When an F atom (in FN; bonded to N) of reacted NF3 (split into FN (on Cu) and 2 × F (on Cu)) on clean Cu(100) (surface concentration Γ = 0.99 nm⁻²) is calculated with r2SCAN+rVV10 (remark: other products may be lower), the F–N bond length is 1.46 Å and the z − z(top heavy atom of the adsorbate-free surface) is 2.3 Å.